Simulation summary

r²SCAN predicts that AuBa2Sb (space group Fm-3m, cubic) has a lattice constant a of 8.268 Å, a density of 6.973 g/cm³ and a mean distance to the nearest neighbour of 3.580 Å. r²SCAN gives CV2 (space group P-3m1) (+3% uniaxial strain along [0001]) a lattice constant a of 2.863 Å, a lattice constant c of 4.637 Å, a density of 5.746 g/cm³, a mean distance to the nearest neighbour of 2.024 Å, a shortest distance from V to its first shell of neighbours of 2.024 Å and a longest distance from V to its first shell of neighbours of 2.024 Å. Experiment gives unstrained CV2 (Mo2C type, P-3m1) a = 2.9, c = 4.587 Å and a density of 5.75 g/cm³ (x-ray). r2SCAN+rVV10 predicts that CrW2Se4Te2 (space group P3m1, trigonal) (uniaxial strain ε = -1.2% along [0001]) (remark: not the ground state; doubtful) has a lattice constant a of 3.348 Å, a lattice constant c of 20.51 Å, a density of 8.261 g/cm³, a mean distance to the nearest neighbour of 2.557 Å, a shortest distance from Se to its first shell of neighbours of 2.539 Å and a longest distance from Se to its first shell of neighbours of 2.540 Å. r²SCAN gives Ti2Zr2GeSi (space group P4mm, tetragonal) a lattice constant a of 3.812 Å, a lattice constant c of 7.378 Å, a density of 5.867 g/cm³, a mean distance to the nearest neighbour of 2.720 Å, a shortest distance from Ti to its first shell of neighbours of 2.673 Å and a longest distance from Ti to its first shell of neighbours of 2.717 Å. r²SCAN predicts that ZnTiN2 (space group I-42d) has a lattice constant a of 4.583 Å, a lattice constant c of 9.143 Å, a density of 4.886 g/cm³, a mean distance to the nearest neighbour of 1.955 Å, a shortest distance from Ti to its first shell of neighbours of 1.925 Å and a longest distance from Ti to its first shell of neighbours of 1.925 Å. HSE06 predicts that SnCsH (space group Ama2, orthorhombic) has a lattice constant a of 4.823 Å, a lattice constant b of 14.31 Å, a lattice constant c of 6.029 Å, a density of 4.033 g/cm³, a mean distance to the nearest neighbour of 2.167 Å and a shortest distance from H to its first shell of neighbours of 1.798 Å. r²SCAN gives Y2ScInN4 (space group P4mm) (-1% biaxial strain in the (001) plane) a lattice constant a of 3.345 Å, a lattice constant c of 9.511 Å, a density of 6.143 g/cm³, a mean distance to the nearest neighbour of 2.296 Å, a shortest distance from Sc to its first shell of neighbours of 2.256 Å and a longest distance from Sc to its first shell of neighbours of 2.365 Å. r²SCAN gives In2NP (space group Pmc21, orthorhombic) a lattice constant a of 3.846 Å, a lattice constant b of 6.668 Å, a lattice constant c of 6.289 Å, a density of 5.654 g/cm³ and a mean distance to the nearest neighbour of 2.275 Å.